Al in place of Hf paired with a vacancy of O at the 180° domain wall on (100) in polar orthorhombic (Pca21) HfO2, with the tetragonal pattern kept and the polar layers in register, charge +1, defect at (0, 0, 0) and (0.25, -0.25, -0.25) of the non-polar parent's cell, 3-fold O site, one defect per 51 Å² of wall; r2SCAN+rVV10 (remark: not checked against measurements; the wall slides freely from some places; the fixed cell favours places midway through a step; the wall is held partway through a step, so it depends on the defects' spacing; uncorrected for its images' field, which can attract the wall); defect-to-DW binding energy (positive means attraction): 0.357 eV
zinc-blende indium phosphide (No. 216), vacancy on the In sublattice, charge -1, spin 1, about C2v symmetry, nucleus: P with 3 In at 2.56 Å, with the most spin, mean of 2 alike; HSE (remark: a lower, rearranged state exists; the ground state is unsure); Voronoi spin population of the atom: 0.747 electrons; atomic s spin population ρs (PAW sphere): 0.021 electrons; local p-channel spin population (PAW-sphere projection): 0.370 electrons; d contribution to the site's PAW-sphere spin magnetisation: -0.001 electrons
Al/Ir-terminated IrAl(110) with one Al atom 4.4 Å below the surface replaced by H, H sits at the side of the vacancy, whose formation is included; rev-vdW-DF2; H height above the topmost atoms of the clean surface: -3.37 Å; H displacement from the ideal lattice site: 1.03 Å; distance between H and the closest Ir atom: 1.76 Å; net Bader charge of H: -0.05 e; Δr_max (host atoms): 0.09 Å
aqueous In(OH)F(H2O)-OIn(OH)2(H2O) + HF + H3O⁺ reaction (In–O cleavage, In2O3 cluster model), microsolvated by 3 additional waters, etchant at 1 mol L⁻¹ with its components already associated, alternative to the lowest-energy path found, new group first adds to the metal; ωB97M-V/SMD//B3LYP-D4 (remark: this method missed its lab check; the metal has fewer neighbors than in many solids, so may react far more easily than its film; the metal may hold too few waters; ωB97M-V's barriers on metals are below measured ones; forms with a further bridge, which can be much lower, were left out); Gibbs free energy barrier at 25 °C (largest rise from the reactants or any preceding minimum): 48.8 kJ mol⁻¹
monoclinic hafnia (No. 14), pair made of a Si-on-Hf substitution and an interstitial H atom, charge +1, atom: O with 1 H at 0.99 Å, 3 Hf at 2.18 to 2.31 Å and 1 O at 2.69 Å, 1.0 Å from the defect; r²SCAN; ground-state Bader charge of O: -1.39 e; change in O Bader charge relative to the perfect crystal: -0.04 e
gas-phase reaction HfCl2(OH)2 → HfCl(OH)2 + Cl; ωB97M-V//PBE0-D3(BJ) (remark: not checked against measurements); ΔH_diss(298 K) of the bond: 513.9 kJ mol⁻¹; free energy change ΔG for the reaction at 298 K, 1 bar: 475 kJ mol⁻¹; free energy change ΔG for the reaction at 500 K, 1 bar: 448 kJ mol⁻¹; free energy change ΔG for the reaction at 700 K, 1 bar: 422 kJ mol⁻¹
4H-SiC (P63mc), Si on C's site next to interstitial H, 4H polytype, charge +1, on the C site with 4 Si at 1.89 Å, atom: Si with 4 C at 1.88 to 1.91 Å, 2.6 Å from the defect; PBEsol ΔSCF on r2SCAN geometries (remark: such values missed their lab check; the frozen core may make Si's shifts 10 to 20% too large); Si 2p BE shift referenced to the same crystallographic site in the pristine host: 0.52 eV; Si 2p BE shift referenced to the mean over Si sites in the pristine host: 0.50 eV
CH2OH* dissociation to CHOH* + H* on Si-terminated PtSi(011) (cell axes ordered b < a < c); harmonic transition-state theory on optB88-vdW//rev-vdW-DF2 (remark: the same calculation in rev-vdW-DF2 missed its lab check on barriers; the barrier may be too low, as DFT didn't follow the whole path); 200 °C forward rate constant, log10(k/s⁻¹): -0.1; 300 °C forward rate constant, log10(k/s⁻¹): 2.1; 400 °C forward rate constant, log10(k/s⁻¹): 3.7; log10 of the reverse rate constant in s⁻¹ at 300 °C, per site at unit coverages: 5.1
amorphous Si3N4 with F and NH surface densities of 4.3 and 4.3 nm⁻², respectively, reaction MoF6 → MoF5* + F* (opening one of the surface's Si-N bonds), surface cell area 1.16 nm²; r2SCAN+rVV10 (remark: not checked against measurements; its edge-sharing tetrahedra may be unusually reactive; one patch of a glass that a learned potential made; the slab has a lower form); ΔE_rxn (separated reactants → adsorbed products): -1.17 eV
CuAuSn (I4/mmm); LAK (remark: not checked against measurements); resistivity–mean free path product for transport along a, constant-λ approximation: 9.46 ×10⁻¹⁶ Ω m²; (ρ₀λ)_c, constant mean free path: 16.7 ×10⁻¹⁶ Ω m²; orientation-averaged ρ₀λ figure of merit in the constant-mean-free-path approximation: 11.1 ×10⁻¹⁶ Ω m²
net ALD reaction MoO2Cl2(g) + 5 SiH2Cl2(g) → MoSi2(s) + 2 H2O(g) + 6 HCl(g) + 3 SiCl2(g); ωB97M(2) with measured sublimation enthalpies and rev-vdW-DF2's formation energy of the solid (remark: the same calculation in ωB97M-V missed its lab check); reaction enthalpy ΔH at T = 298 K: 5.73 eV
isolated neutral O–O atom pair, lowest state found, E(AB) − E(A) − E(B); scalar-relativistic LDA (remark: not checked against measurements); potential energy of interaction with the atoms 0.8 Å apart: 11.64 eV; potential energy of interaction with the atoms 0.9 Å apart: 0.430 eV; potential energy of interaction with the atoms 1 Å apart: -4.871 eV; potential energy of interaction with the atoms 1.1 Å apart: -7.040 eV